TlAlCl4 (thallium tetrachloroaluminate) (Pnma)
functional: r2SCAN+rVV10 shifted to the HSE06 gap
onset of direct absorption at 1 per μm: 6.07 eV
calculated onset above band gap: 0.24 eV
onset of direct absorption at 10 per μm: 6.29 eV
direct absorption at 589 nm: 0.00 per μm
efficiency of an ideal solar cell 0.5 μm thick by direct absorption: 0.0 %

Mg2Pt3Ge (P63/mmc)
functional: r2SCAN
formation energy: -0.74 eV per atom

BaSnS2 (Pnma)
functional: r2SCAN+SOC
valence spin splitting: 0.00 meV
valence spin splitting coefficient α: 0.00 eV Å
conduction spin splitting: 0.00 meV
conduction spin splitting coefficient α: 0.00 eV Å

CoTaO4 (P2/c)
functional: r2SCAN+U
nearest neighbours (Co–O): 1.89 Å
nearest neighbours (Ta–O): 1.92 Å